Simulation summary

With DFT (PBE), we obtain for Au8 Bi1 In3 [P-6m2, #187] a calculated band gap of 0.0 eV.
Calculations on C1 Ga2 Mn6 N1 [P4/mmm, #123] (uniaxial ε_[001] = -2.25%, ε⊥ = 0) with rSCAN yield a total magnetic moment per atom of 1.7 μB per atom.
Calculations on galena (PbS) [Fm-3m] with rev-vdW-DF2 yield a calculated band gap of 0.4 eV. Experimentally, PbS (Fm-3m) has a band gap of 0.4 eV (298 K).
Calculations on Ti4PdPt3Sn4 [P-43m] (+6.75% shear strain between [110] and [001]) with PET-MAD-S 1.6 (machine-learned potential) yield a strain energy of 17.56 meV per atom and a shear stress of 4.206 GPa.
With MACE-MPA-0 (machine-learned potential), we obtain for Nb3CS2 [P-3m1] a VRH shear modulus G of 68.10 GPa, an E_VRH of 179.9 GPa, an elastic stiffness c11 of 276.2 GPa, an elastic stiffness c12 of 103.1 GPa, an elastic stiffness c13 of 122.1 GPa and an elastic stiffness c33 of 257.9 GPa.
With HSE06@PBE, we obtain for Bi1 Na1 O6 Zr2 [P4/mmm, #123] a calculated band gap of 3.3 eV.
Calculations on In2PSb [R3m] with DFT (PBEsol) yield an elastic stiffness c44 of 21.16 GPa, a ν_VRH of 0.304, an empirically estimated Vickers hardness of 3.489 GPa, a speed of sound (longitudinal, polycrystalline) of 3.929 km s⁻¹, a vt (polycrystal) of 2.085 km s⁻¹ and a θD from the mean sound velocity of 223.6 K.
Calculations on V6CN5 [P2/m] (+2% biaxial strain in the (001) plane, other dimensions held) with r2SCAN meta-GGA yield an avg. NN distance rNN of 2.056 angstrom, a minimum first-shell distance around N of 2.063 angstrom and a d_max from N to its first coordination shell of 2.156 angstrom.
With DFT (PBE), we obtain for NiCu2Al5 [Pmm2] a volume per atom of 14 Å3/atom.
Calculations on Hf1 O6 Pb1 Sr2 [I4/m, #87] with revTPSS (remark: doubtful: it includes the strain energy of another functional's geometry) yield an enthalpy of formation of -2.6 eV per atom.
With DFT (PBEsol), we obtain for Ag2 I3 Rb1 [Cmcm, #63] a K0 of 13 GPa.
With PBE+D3(BJ), we obtain for Se2 Zr1 [P-3m1, #164] ([11-20] axis strained uniaxially by -4.5%) (remark: without LO-TO splitting) a maximum zone-center phonon frequency (no LO-TO splitting) of 258 1/cm.
Calculations on Ge1 O8 Pb7 [Cm, #8] (ε_biax = +2% in the (001) plane, all other strains zero) with rev-vdW-DF2 yield an avg. NN distance rNN of 2.184 angstrom, a minimum first-shell distance around Ge of 1.880 angstrom and a d_max from Ge to its first coordination shell of 1.948 angstrom.
With DFT (PBE), we obtain for PdPt3Ge2Si2 [Pm] (remark: doubtful: it includes the strain energy of another functional's geometry) an enthalpy of formation of -0.5 eV per atom.
Calculations on Bi1 Mg2 N4 V1 [I-4m2, #119] with DFT (PBEsol) yield a density of states at the Fermi level of 0.455 states/eV per atom, a spin polarisation in the vicinity of the Fermi level of 62.37 % and a maximum local spin moment of 1.002 μB.
Calculations on a 2D sheet of S2 Ta1 (in-plane strain: +2.4%, biaxial) with DFT (PBEsol) yield an electronic density of states near the Fermi level (within about 0.2 eV) of 0.769 states/eV per atom, a strain energy of 17.60 meV per atom and a mean in-plane stress (σxx + σyy)/2 (negative in compression) of 3.611 N/m.